At the r²SCAN with half a core hole level, an O atom (of a hydroxyl; neighbours In at 2.15 Å (which has 5 O), In at 2.23 Å (5 O), In at 2.44 Å (6 O); H at 0.983 Å; 0.98 Å from the defect) at interstitial H (charge +1; as a hydroxyl; nearest metals In at 2.6 Å, In at 2.8 Å, In at 2.9 Å, In at 2.9 Å and In at 3.1 Å) in amorphous In-Zn-O with In:Zn = 5:1 (smeared by 1 eV, energy axis anchored to the peak position measured for ZnO) (remark: such values missed their lab check; a learned potential made the glass) shows an oxygen K-edge XAS onset (0.25 Mb cross-section threshold) of 533.15 eV, an O K-edge absorption centroid position in the 528–548 eV window of 539.88 eV, an O K-edge XANES peak energy (peak 1 of 3) of 535.3 eV, a hν at the 2nd of 3 O K-edge absorption maxima of 539.9 eV and an energy position of peak 3 of 3 in the O K-edge absorption spectrum of 545.7 eV.
According to LAK with a full core hole on r²SCAN geometries, an O atom (neighbours Ga at 1.85 Å (which has 4 O), Zn at 1.91 Å (4 O), Zn at 1.98 Å (3 O); 2.44 Å from the defect) at an O vacancy (charge 0; the missing O was bonded to 1 Ga and 3 Zn; nearest metals Zn at 1.3 Å, Zn at 1.6 Å, Zn at 1.8 Å, Ga at 2.3 Å and Zn at 3.3 Å) in amorphous Ga-Zn-O with Ga:Zn = 1:5 (smeared by 1 eV, energy axis anchored to the peak position measured for ZnO) (remark: such values missed their lab check; a learned potential made the glass) has an oxygen K-edge XAS onset (0.25 Mb cross-section threshold) of 531.85 eV, an O K-edge absorption centroid position in the 528–548 eV window of 538.63 eV, an O K-edge XANES peak energy (peak 1 of 3) of 534.9 eV, a hν at the 2nd of 3 O K-edge absorption maxima of 543.8 eV and an energy position of peak 3 of 3 in the O K-edge absorption spectrum of 545.7 eV.
According to r²SCAN with a full core hole, an O atom (neighbours Ga at 1.84 Å (which has 5 O), In at 2.10 Å (5 O), In at 2.52 Å (7 O), In at 2.57 Å (6 O)) in amorphous In-Ga-O with In:Ga = 2:1 (no defects, quench #4, broadening = 1 eV, energy calibrated to expt. ZnO peak) (remark: such values missed their lab check; a learned potential made the glass) has an oxygen K-edge XAS onset (0.25 Mb cross-section threshold) of 531.42 eV, an O K-edge absorption centroid position in the 528–548 eV window of 538.48 eV, an O K-edge XANES peak energy (peak 1 of 3) of 532.9 eV, a hν at the 2nd of 3 O K-edge absorption maxima of 537.5 eV and an energy position of peak 3 of 3 in the O K-edge absorption spectrum of 541.6 eV.
According to r²SCAN with half a core hole, an O atom (neighbours Zn at 2.05 Å (which has 4 O), In at 2.15 Å (6 O), In at 2.17 Å (6 O), In at 2.20 Å (3 O); 3.39 Å from the defect) at an O vacancy (charge 0; the missing O was bonded to 1 In and 2 Ga; nearest metals In at 1.5 Å, Ga at 1.7 Å, Ga at 2.8 Å, Zn at 3.2 Å and Zn at 3.3 Å) in amorphous multicomponent oxide with In, Ga and Zn cations in a mole ratio of 2:1:1 (smeared by 1 eV, energy axis anchored to the peak position measured for ZnO) (remark: such values missed their lab check; a learned potential made the glass) has an oxygen K-edge XAS onset (0.25 Mb cross-section threshold) of 531.31 eV, an O K-edge absorption centroid position in the 528–548 eV window of 538.36 eV, an O K-edge XANES peak energy (peak 1 of 4) of 533.9 eV, a hν at the 2nd of 4 O K-edge absorption maxima of 537.3 eV, an energy position of peak 3 of 4 in the O K-edge absorption spectrum of 540.9 eV and an O K-edge NEXAFS peak position (4th of 4) of 545.9 eV.
According to r²SCAN with half a core hole, an O atom (neighbours Ga at 1.84 Å (which has 4 O), Ga at 1.89 Å (4 O), Ga at 1.90 Å (4 O)) in amorphous Ga-Zn oxide (Ga:Zn = 1:2) (defect-free, quenched sample 2, 1 eV broadening, energy scale calibrated to ZnO's measured peak) (remark: such values missed their lab check; a learned potential made the glass) has an oxygen K-edge XAS onset (0.25 Mb cross-section threshold) of 533.54 eV, an O K-edge absorption centroid position in the 528–548 eV window of 539.30 eV, an O K-edge XANES peak energy (peak 1 of 2) of 535.4 eV and a hν at the 2nd of 2 O K-edge absorption maxima of 538.5 eV.
According to r²SCAN with a full core hole, an O atom (neighbours Ga at 1.83 Å (which has 4 O), Zn at 2.00 Å (5 O), In at 2.38 Å (6 O), In at 2.38 Å (5 O); 2.33 Å from the defect) at an O vacancy (charge +2; the missing O was bonded to 1 In, 1 Ga and 2 Zn; nearest metals Ga at 2.3 Å, Zn at 2.3 Å, Zn at 2.5 Å, In at 2.6 Å and Zn at 3.1 Å) in amorphous multicomponent oxide with In, Ga and Zn cations in a mole ratio of 3:2:1 (smeared by 1 eV, energy axis anchored to the peak position measured for ZnO) (remark: such values missed their lab check; a learned potential made the glass) has an oxygen K-edge XAS onset (0.25 Mb cross-section threshold) of 532.11 eV, an O K-edge absorption centroid position in the 528–548 eV window of 538.21 eV, an O K-edge XANES peak energy (peak 1 of 2) of 533.9 eV and a hν at the 2nd of 2 O K-edge absorption maxima of 543.1 eV.
According to r²SCAN with half a core hole, an O atom (neighbours Zn at 1.97 Å (which has 4 O), Zn at 1.98 Å (4 O), Zn at 2.09 Å (4 O), In at 2.10 Å (6 O)) in amorphous In-Zn-O with In:Zn = 1:5 (no defects, quench #6, broadening = 1 eV, energy calibrated to expt. ZnO peak) (remark: such values missed their lab check; a learned potential made the glass) has an oxygen K-edge XAS onset (0.25 Mb cross-section threshold) of 531.96 eV, an O K-edge absorption centroid position in the 528–548 eV window of 538.89 eV, an O K-edge XANES peak energy (peak 1 of 4) of 533.7 eV, a hν at the 2nd of 4 O K-edge absorption maxima of 538.2 eV, an energy position of peak 3 of 4 in the O K-edge absorption spectrum of 543.1 eV and an O K-edge NEXAFS peak position (4th of 4) of 546.8 eV.
At the r²SCAN with half a core hole level, an O atom (neighbours Ga at 1.81 Å (which has 4 O), Zn at 1.88 Å (3 O), Zn at 1.96 Å (4 O)) in amorphous Ga-Zn-O with Ga:Zn = 5:1 (no defects, quench #6, broadening = 1 eV, energy calibrated to expt. ZnO peak) (remark: such values missed their lab check; a learned potential made the glass) shows an oxygen K-edge XAS onset (0.25 Mb cross-section threshold) of 532.44 eV, an O K-edge absorption centroid position in the 528–548 eV window of 539.30 eV, an O K-edge XANES peak energy (peak 1 of 4) of 534.3 eV, a hν at the 2nd of 4 O K-edge absorption maxima of 536.2 eV, an energy position of peak 3 of 4 in the O K-edge absorption spectrum of 540.6 eV and an O K-edge NEXAFS peak position (4th of 4) of 545.8 eV.